{"compound": "splitting of the Si–N linkage of Si(NH2)3-N(SiH3)2 (a molecular model of silicon nitride) by a pair of HF molecules in aqueous media", "system": "3 extra explicit H2O, [preassociated etchant] = 1 M, associative mechanism", "method": "ωB97M-V/SMD//B3LYP-D4", "remark": "this method missed its lab check", "Gibbs free energy of the reactant complex relative to the separated reactants at 25 °C [kJ/mol]": -8.4, "free energy of the Si–F bond-forming transition state TS1 relative to the isolated reactants at 25 °C [kJ/mol]": -4.2, "relative free energy ΔG of the adduct IM1 at 25 °C (separated reactants taken as zero) [kJ/mol]": -41.1, "TS2 free energy vs. free reactants (2 H transfers, 25 °C) [kJ/mol]": -27.7, "free energy of intermediate 2 (an adduct) with respect to the isolated reactants at 25 °C [kJ/mol]": -60.5, "Gibbs free energy of TS3 (Si-F bond formation) relative to the separated reactants at 25 °C [kJ/mol]": -56.1}
{"compound": "free-standing ZrO2 slab (parent phase: monoclinic P21/c, orientation: (110), cation layers: 8)", "system": "replacement of 3 O by 2 N at an areal density of 1 per 39 Å² on each face", "method": "r²SCAN+rVV10", "remark": "not checked against measurements", "surface stress along the 5.29 Å cell edge (tensile positive) [N/m]": -1.53, "surface stress component perpendicular to the 5.29 Å axis (positive in tension) [N/m]": 3.27, "abs. shear surface stress (along the 5.29 Å cell axis) [N/m]": 0.46}
{"compound": "gas-phase reaction ScCl2 → ScCl + Cl", "method": "CCSD(T)//PBE0-D3(BJ)", "remark": "not checked against measurements; a ground state's spin is unsure", "bond dissociation enthalpy (BDE) at 298 K [kJ/mol]": 484.3}
{"compound": "asymmetric 43.2° grain boundary (5 -8 4)/(-10 -2 1) (Σ35) in fluorite NiSi2", "method": "DFT (PBEsol)", "remark": "not checked against measurements", "EGB [J/m2]": 1.12}
{"compound": "2-atom Mo cluster on bare bixbyite In2O3(111)", "system": "most stable isomer identified, with any surface reaction", "method": "rev-vdW-DF2", "remark": "the same calculation in r2SCAN+rVV10 missed its lab check; it reacts with the surface, and a lower structure may well be missing", "Eb/n relative to isolated adatoms (positive = attractive) [eV]": -0.40, "formation energy per atom with respect to bulk metal [eV]": 0.88, "Eb/n relative to isolated gas-phase atoms (positive = bound) [eV]": 5.88}
{"compound": "Sc-substituted wurtzite GaN (25% cation-site substitution)", "system": "fully relaxed Ga36Sc12N48 supercell, one special quasi-random structure", "method": "DFT-LDA", "unit-cell parameter a [Å]": 3.239, "unit-cell parameter c [Å]": 5.148}
{"compound": "zinc-blende SiGe", "system": "hydrogen-vacancy pair (H_i–V_Si), an ordered alloy, charge 0, Cs symmetry, local vibrational mode: the 2nd highest of 3, a bend or wag of H across its bond to Ge", "method": "RPBE at r²SCAN's lattice", "harmonic frequency calculated in the 64-atom host supercell with one k-point [cm-1]": 535}
{"compound": "W-decorated (11-22)[1-100] symmetric tilt grain boundary in hcp Ru", "system": "taking the place of ruthenium atoms, 1.06 solute atoms per square nanometre", "method": "r²SCAN + Landauer transport", "remark": "this method missed its lab check on pure metals' clean boundaries; may not be converged", "solute contribution to the specific grain boundary resistance [fΩ m²]": 0.039, "Sharvin-corrected specific resistance [fΩ m²]": 0.431, "R̄ [%]": 42.0, "Landauer G/A [×10¹⁵ S/m²]": 0.9747}
{"compound": "fluorine-passivated Si(100)-2×1 surface with one fluorine atom on each dimer atom", "system": "etch step (*Ge)(*Si)SiF2 + HF(g) → (*Ge)SiF3 + *SiH (HF breaking the Si-Si back bond; once the site has reacted with 1 F2; Ge in place of one of the site's Si neighbours), supercell cross-section 1.18 nm²", "method": "r²SCAN+rVV10", "remark": "its k-points omit Γ, so the gap may be too wide", "calculated electronic band gap of the thin slab prior to the step, with surface states included [eV]": 1.45, "calculated transition-state bandgap of the thin slab with surface states [eV]": 1.24, "calculated electronic band gap of the product-adsorbed thin slab, with surface states included [eV]": 1.57}
{"compound": "bare β-Si3N4(0001)", "system": "etch step SOCl2(g) → Cl (on 1 Si) + SOCl (on 1 N and 1 Si) (SOCl2 breaking its S-Cl bond), 1.50 nm² cell", "method": "RPBE//r²SCAN+rVV10", "remark": "not checked against measurements; the surface is metastable, as it has a lower form", "reaction energy ΔEr (product relative to isolated reactants) [eV]": -2.65}
{"compound": "the gas-phase reaction Si(tBu)(NMe2)3 → Si(NMe2)3 + tBu", "method": "a collision-limit estimate on r²SCAN-D4//PBE0-D3(BJ)", "remark": "not checked against measurements", "upper-limit estimate of log10(k∞ / s⁻¹) at T = 200 °C": -9.8, "upper-limit estimate of log10(k∞ / s⁻¹) at T = 300 °C": -4.5, "upper-limit estimate of log10(k∞ / s⁻¹) at T = 400 °C": -0.7}
{"compound": "amorphous In-Ga-Zn-O (In:Ga:Zn = 2:1:1)", "system": "O atom (neighbours Ga at 1.80 Å (which has 4 O), Zn at 1.91 Å (4 O), In at 2.19 Å (5 O); 2.47 Å from the defect) at interstitial H (charge -1; as H on metal; nearest metals In at 1.8 Å, Zn at 2.0 Å, In at 2.8 Å, In at 2.9 Å and Ga at 2.9 Å)", "method": "HSE06 ΔSCF on r²SCAN geometries", "remark": "not checked against measurements; a learned potential made the glass; usually not the lowest form at this charge; without the cell's charged background, about 0.2 eV higher per unit of positive charge", "XPS chemical shift ΔEb of the O 1s level relative to its mean in the defect-free film [eV]": -0.43}
{"compound": "amorphous In-Ga-Zn-O (In:Ga:Zn = 1:1:2)", "system": "Zn atom (bonded to 4 O at 1.91 to 2.08 Å), quenched sample no. 1, free of defects", "method": "HSE06 on r²SCAN geometries", "remark": "such values missed their lab check; a learned potential made the glass", "nuclear quadrupole coupling constant C_Q of ⁶⁷Zn [MHz]": 20.9}
{"compound": "monoclinic (P21/c) ZrO2 with Gd on 6.25% and Si on 3.12% of cation sites and compensating vacancies on 1.56% of O sites", "system": "fully relaxed Zr29Gd2SiO63 supercell, one special quasi-random structure", "method": "HSE06 on r²SCAN+rVV10 geometries", "remark": "not checked against measurements", "energy above the polar orthorhombic phase (Pca2_1) [meV per formula unit]": -51.3}
{"compound": "amorphous SiO2 with 4.1 OH per nm²", "system": "Cl atom (in Cl2Hf; bonded to Hf; one of 2 alike) of the adsorbed product of the step O-H* + O-HfCl3* → (O)2HfCl2* + HCl (earlier: HfCl4 binds at O-H and loses Cl as HCl), coverage 0.69 per nm²", "method": "HSE06 ΔSCF on r²SCAN+rVV10 geometries", "remark": "its lab check passed, but had no case like this; one small patch, and a learned potential made the glass; the surface is metastable, as it has a lower form; the product may have lower forms", "binding energy Eb of the chlorine 2p3/2 level with respect to the vacuum level of the surface without adsorbates (calibrated to one measured line) [eV]": 205.40}
{"compound": "ligand substitution in aqueous medium ([TaO(OH)3(H2O)2] + H⁺ + NCS⁻ ⇄ [Ta(NCS)(OH)4(H2O)] + H2O)", "system": "ligand, in any protonation state: thiocyanate", "method": "ωB97M-V/SMD//B3LYP-D4 with 12 explicit outer waters plus a DLPNO-CCSD(T) correction found without them", "remark": "not checked against measurements, and ωB97M-V/SMD's mean absolute error on binding constants is 1.8 log units", "decimal logarithm of the equilibrium constant K at 25 °C": 1.8}
{"compound": "LuPtAs", "space_group": "P6_3/mmc, #194", "system": "r2SCAN lattice parameters and atomic positions", "method": "PBEsol + Boltzmann transport with a constant mean free path", "remark": "the same calculation in r2SCAN missed its lab check; so anisotropic that a polycrystal's value can lie far from the mean", "low-field Hall coefficient R0 for H ∥ a at T = 295 K [×10⁻¹⁰ m³/C]": -3.78, "low-field ordinary Hall coefficient RH at 295 K for B ∥ c [×10⁻¹⁰ m³/C]": 23.5, "ordinary RH at 295 K (low-field limit, directional average, negative if electron-like) [×10⁻¹⁰ m³/C]": 5.31}
{"compound": "diffusion of the Si self-interstitial in bulk CoSi2", "method": "RPBE+D4", "remark": "the same calculation in r2SCAN missed its lab check; the defect's lowest form includes an antisite, and might come apart", "Em [eV]": 2.98}
{"compound": "gas-phase dissociative ionization e⁻ + ZnCl(NEtMe) → Zn(NEtMe) + Cl⁺ + 2 e⁻", "method": "ωB97M-V//ωB97X-D3(BJ)", "remark": "not checked against measurements", "Eth (thermochemical, 0 K) [eV]": 17.64}
{"compound": "the reaction CH3C(O)NCH2* → CH3C(O)NCH* + H* on Rh(111)", "method": "optB88-vdW//rev-vdW-DF2", "remark": "the same calculation in rev-vdW-DF2 missed its lab check", "forward activation barrier from the adsorbed reactant [eV]": 0.83, "saddle-point energy with respect to the gaseous reactant [eV]": -1.60}
{"compound": "gaseous NiCp(allyl)", "system": "name: (allyl)(cyclopentadienyl)nickel", "method": "PBE0-D3(BJ)//ωB97X-D3(BJ)", "remark": "not checked against measurements; the double hybrid and the other functionals disagree", "vertical ionisation energy (VIE) [eV]": 6.81, "anion VDE [eV]": 1.03}
{"compound": "gaseous Nb(NtBu)Cl2⁻", "system": "triplet, anion of: (tert-butylimido)dichloroniobium", "method": "ωB97X-D3(BJ)", "remark": "a ground state's spin is unsure", "r(Nb-N) [Å]": 1.774, "Nb–Cl interatomic distance (central atom to ligand) [Å]": 2.431, "θ_Cl-Nb-Cl [degrees]": 120, "θ(Cl–Nb–N) [degrees]": 120}
{"compound": "ferroelectric LiTaO3", "space_group": "R3c", "system": "In on Li's site", "method": "DFT (r2SCAN)", "Q_Bader(In), q = +2 [e]": 2.00, "Q_Bader(In), q = 0 [e]": 0.95}
{"compound": "COOH(ads) → CO2(ads) + H(ads) on the W(110) surface", "method": "r²SCAN+rVV10//rev-vdW-DF2", "remark": "not checked against measurements", "reaction energy with each species adsorbed separately [eV]": -0.95}
{"compound": "aqueous cleavage of the Si-N bond of Si(OPO(OH)2)(OH)2-NHSiH3 (a cluster model of nitride in phosphoric acid) by water", "system": "model with 3 extra explicit waters, reacting associatively in pure water", "method": "ωB97M-V/SMD//B3LYP-D4", "remark": "this method missed its lab check", "electronic energy ΔE of the product complex referenced to the free reactants [kJ/mol]": -125.5}
{"compound": "transition state of the gas-phase protolysis IrCp(CO)2 + HCl → IrCl(CO)2 + CpH", "system": "on the S = 0 spin surface", "method": "ωB97X-D3(BJ)", "Ir-C distance (breaking bond) [Å]": 2.24, "Mayer bond order of the breaking Ir–C bond": 1.78, "H-Cl distance (breaking bond) [Å]": 1.71, "Mayer bond order of the breaking H–Cl bond": 0.41, "Ir-Cl distance (forming bond) [Å]": 3.16, "Mayer bond order between the bond-forming Ir and Cl atoms": 0.23}
{"compound": "NbBr⁺ formation from gas-phase NbOBr (e⁻ + NbOBr → NbBr⁺ + O + 2e⁻)", "method": "CCSD(T)//ωB97X-D3(BJ)", "remark": "not checked against measurements; some of this molecule's thresholds have a large triples correction", "Eth (thermochemical, 0 K) [eV]": 14.75}
{"compound": "tetragonal (P42/nmc) ZrO2 with Tm on 12.5% of the cation sites and compensating vacancies on 3.12% of the O sites", "system": "stress-free, one quasi-random Zr28Tm4O62 cell", "method": "DFT (PBEsol)", "remark": "not checked against measurements", "direction-averaged optical permittivity": 5.41}
{"compound": "amorphous InGaZnO4 of low density (5.53 g/cm³)", "system": "Ga atom (bonded to 4 O; 3.76 Å from the defect) at an O vacancy holding one H (charge -1; as H on metal; the missing O was bonded to 1 Ga and 2 Zn; nearest metals Ga at 1.8 Å, Zn at 2.1 Å, Zn at 2.6 Å, In at 2.9 Å and Ga at 3.1 Å)", "method": "LAK on r²SCAN geometries", "remark": "such values missed their lab check; a learned potential made the glass; the structure isn't a minimum in HSE06; it may ionize in a larger cell; metals trap two of the electrons, and in HSE06 such forms are almost never as stable as charge +1; includes a lasting rearrangement of the glass", "⁷¹Ga quadrupolar coupling constant C_Q [MHz]": -13.0}
{"compound": "added Ir atom in a-HfSiO4", "system": "q = 0, mean over supercells", "method": "DFT (r2SCAN)", "remark": "not checked against measurements; a learned potential made the glass", "migration barrier over 10 Å from the lowest-energy site [eV]": 2.23}
{"compound": "bare monoclinic HfO2(-111)", "system": "N atom (in C9H17HfN2; bonded to 2 C and Hf, and to Hf of the surface; one of 2 alike) of the adsorbed product of the step HfCp(NMe2)3 → Hf(C5H5)(NMe2)2* + NMe2*, coverage 0.76 per nm²", "method": "PBEsol ΔSCF on r²SCAN+rVV10 geometries", "remark": "not checked against measurements; the product may have lower forms", "ΔBE(N 1s) vs. N bonded to 2 C and 1 Hf in HfCp(NMe2)3(g) [eV]": 0.31}
{"compound": "first transition state in the aqueous cleavage of the Si-N bond of Si(NHSiH3)2F-NHSiH3 (a cluster model of silicon nitride) by F⁻", "system": "3 further explicit waters, etchant at 1 mol/L, associative path; at this point: Si-O forms and H transfer", "method": "B3LYP-D4/C-PCM", "Si–N distance to the leaving group [Å]": 1.716, "magnitude of the imaginary frequency ν‡ [cm-1]": 82, "Si-O distance (forming bond) [Å]": 2.479, "angle θ between the incipient bond and the bond to the leaving group (LG) [degrees]": 81}